Simulation summary

Task: estimate the DFT (r2SCAN) result for Al3CuPd (P3m1, trigonal).
Answer: interband ε2 at 0.5 eV 24, interband ε2 at 0.75 eV 11, interband ε2 at 1 eV 11, interband ε2 at 1.25 eV 14, interband ε2 at 1.5 eV 15 and interband ε2 at 2 eV 18

Q: What does DFT (r2SCAN) give for ScTiB4 (P6/mmm)?
A: The interband ε2 at 3 eV is 13 and the interband ε2 at 5 eV is 7.6.

Task: estimate the DFT (r2SCAN) result for As2Hf6Ni (P-62m, hexagonal).
Answer: interband ε2 at 3 eV 14 and interband ε2 at 5 eV 12

Task: estimate the DFT (r2SCAN) result for BaMg2Si2 (P4/nmm).
Answer: interband ε2 at 3 eV 16 and interband ε2 at 5 eV 6.3

Q: What does DFT (r2SCAN) give for Ga8NiPd2 (C2/m, monoclinic)?
A: The interband ε2 at 0.5 eV is 100, the interband ε2 at 0.75 eV is 68, the interband ε2 at 1 eV is 56, the interband ε2 at 1.25 eV is 42, the interband ε2 at 1.5 eV is 36 and the interband ε2 at 2 eV is 26.

Q: What does DFT (r2SCAN) give for C2Fr2KO6 (C2/m, monoclinic)?
A: The interband ε2 at 0.5 eV is 0.00, the interband ε2 at 0.75 eV is 0.00, the interband ε2 at 1 eV is 0.00, the interband ε2 at 1.25 eV is 0.07, the interband ε2 at 1.5 eV is 3.1 and the interband ε2 at 2 eV is 0.78.

Q: What does DFT (r2SCAN) give for In8IrO8 (Fm-3m, cubic)?
A: The interband ε2 at 0.5 eV is 4.5, the interband ε2 at 0.75 eV is 8.1, the interband ε2 at 1 eV is 6.1, the interband ε2 at 1.25 eV is 2.1, the interband ε2 at 1.5 eV is 0.56 and the interband ε2 at 2 eV is 1.4.

Task: estimate the DFT (r2SCAN) result for Ag7Se (Fm-3m).
Answer: interband ε2 at 0.5 eV 35, interband ε2 at 0.75 eV 70, interband ε2 at 1 eV 45, interband ε2 at 1.25 eV 34, interband ε2 at 1.5 eV 35 and interband ε2 at 2 eV 13

Q: What does DFT (r2SCAN) give for GeLa2Pt6 (C2/m, monoclinic)?
A: The interband ε2 at 3 eV is 13 and the interband ε2 at 5 eV is 8.9.

Q: What does DFT (r2SCAN) give for Al5Ti (P6322, hexagonal)?
A: The interband ε2 at 3 eV is 28 and the interband ε2 at 5 eV is 7.6.

Q: What does DFT (r2SCAN) give for Ni2S6Ta9 (P-62m, hexagonal)?
A: The interband ε2 at 3 eV is 12 and the interband ε2 at 5 eV is 9.9.

Task: estimate the DFT (r2SCAN) result for BGa8Ir4 (I41/acd, tetragonal).
Answer: interband ε2 at 3 eV 18 and interband ε2 at 5 eV 12

Q: What does DFT (r2SCAN) give for AsCaNi4P2 (P4/mmm, tetragonal)?
A: The interband ε2 at 3 eV is 10 and the interband ε2 at 5 eV is 7.5.

Q: What does DFT (r2SCAN) give for Mg12Sc (I4/mmm, tetragonal)?
A: The interband ε2 at 3 eV is 5.6 and the interband ε2 at 5 eV is 0.74.

Task: estimate the DFT (r2SCAN) result for YZr3 (P63/mmc).
Answer: interband ε2 at 3 eV 16 and interband ε2 at 5 eV 6.2

Task: estimate the DFT (r2SCAN) result for kappa-phase BRe4Zr9.
Answer: interband ε2 at 0.5 eV 64, interband ε2 at 0.75 eV 57, interband ε2 at 1 eV 47, interband ε2 at 1.25 eV 36, interband ε2 at 1.5 eV 29 and interband ε2 at 2 eV 28

Task: estimate the DFT (r2SCAN) result for Au6Cu5Ga (Immm, orthorhombic).
Answer: interband ε2 at 3 eV 7.6 and interband ε2 at 5 eV 5.1

Q: What does DFT (r2SCAN) give for MoRh6Pt (P4/mmm)?
A: The interband ε2 at 0.5 eV is 170, the interband ε2 at 0.75 eV is 102, the interband ε2 at 1 eV is 69, the interband ε2 at 1.25 eV is 64, the interband ε2 at 1.5 eV is 59 and the interband ε2 at 2 eV is 40.

Task: estimate the DFT (r2SCAN) result for KLi6O6Rh (R-3m, rhombohedral).
Answer: interband ε2 at 0.5 eV 1.8, interband ε2 at 0.75 eV 0.00, interband ε2 at 1 eV 0.03, interband ε2 at 1.25 eV 0.41, interband ε2 at 1.5 eV 2.3 and interband ε2 at 2 eV 4.9

Q: What does DFT (r2SCAN) give for h-Al2Ti?
A: The interband ε2 at 0.5 eV is 59, the interband ε2 at 0.75 eV is 49, the interband ε2 at 1 eV is 33, the interband ε2 at 1.25 eV is 24, the interband ε2 at 1.5 eV is 23 and the interband ε2 at 2 eV is 23.

Q: What does DFT (r2SCAN) give for NiZr3 (Pnma, orthorhombic)?
A: The interband ε2 at 0.5 eV is 102, the interband ε2 at 0.75 eV is 66, the interband ε2 at 1 eV is 49, the interband ε2 at 1.25 eV is 39, the interband ε2 at 1.5 eV is 30 and the interband ε2 at 2 eV is 24.

Q: What does DFT (r2SCAN) give for Au2SbZn (C2/m, monoclinic)?
A: The interband ε2 at 0.5 eV is 75, the interband ε2 at 0.75 eV is 74, the interband ε2 at 1 eV is 56, the interband ε2 at 1.25 eV is 37, the interband ε2 at 1.5 eV is 28 and the interband ε2 at 2 eV is 17.

Q: What does DFT (r2SCAN) give for GdGeOs2Si (I4mm, tetragonal)?
A: The interband ε2 at 0.5 eV is 33, the interband ε2 at 0.75 eV is 30, the interband ε2 at 1 eV is 21, the interband ε2 at 1.25 eV is 15, the interband ε2 at 1.5 eV is 12 and the interband ε2 at 2 eV is 10.

Q: What does DFT (r2SCAN) give for ScVZn4 (F-43m)?
A: The interband ε2 at 3 eV is 16 and the interband ε2 at 5 eV is 9.1.

Task: estimate the DFT (r2SCAN) result for In9La3Pd2 (Immm, orthorhombic).
Answer: interband ε2 at 0.5 eV 53, interband ε2 at 0.75 eV 40, interband ε2 at 1 eV 35, interband ε2 at 1.25 eV 33, interband ε2 at 1.5 eV 33 and interband ε2 at 2 eV 23

Q: What does DFT (r2SCAN) give for NaLuCu2P2 (P-3m1)?
A: The interband ε2 at 0.5 eV is 0.22, the interband ε2 at 0.75 eV is 0.31, the interband ε2 at 1 eV is 0.97, the interband ε2 at 1.25 eV is 0.41, the interband ε2 at 1.5 eV is 3.9 and the interband ε2 at 2 eV is 14.

Task: estimate the DFT (r2SCAN) result for CuGaIr2 (Fm-3m, cubic).
Answer: interband ε2 at 0.5 eV 43, interband ε2 at 0.75 eV 43, interband ε2 at 1 eV 22, interband ε2 at 1.25 eV 17, interband ε2 at 1.5 eV 10 and interband ε2 at 2 eV 13

Q: What does DFT (r2SCAN) give for CaMg2 (P63/mmc, hexagonal)?
A: The interband ε2 at 3 eV is 4.3 and the interband ε2 at 5 eV is 2.7.

Q: What does DFT (r2SCAN) give for Ga2Pt3S2 (R-3m, rhombohedral)?
A: The interband ε2 at 0.5 eV is 89, the interband ε2 at 0.75 eV is 36, the interband ε2 at 1 eV is 19, the interband ε2 at 1.25 eV is 17, the interband ε2 at 1.5 eV is 19 and the interband ε2 at 2 eV is 13.

Task: estimate the DFT (r2SCAN) result for HfOTiZr2 (P4/mmm, tetragonal).
Answer: interband ε2 at 0.5 eV 48, interband ε2 at 0.75 eV 26, interband ε2 at 1 eV 24, interband ε2 at 1.25 eV 31, interband ε2 at 1.5 eV 30 and interband ε2 at 2 eV 27

Q: What does DFT (r2SCAN) give for Pt4TaZr (C2/m, monoclinic)?
A: The interband ε2 at 0.5 eV is 14, the interband ε2 at 0.75 eV is 13, the interband ε2 at 1 eV is 15, the interband ε2 at 1.25 eV is 14, the interband ε2 at 1.5 eV is 11 and the interband ε2 at 2 eV is 13.

Q: What does DFT (r2SCAN) give for Ba2Ga3Pd (Fmmm, orthorhombic)?
A: The interband ε2 at 0.5 eV is 36, the interband ε2 at 0.75 eV is 30, the interband ε2 at 1 eV is 25, the interband ε2 at 1.25 eV is 26, the interband ε2 at 1.5 eV is 22 and the interband ε2 at 2 eV is 9.4.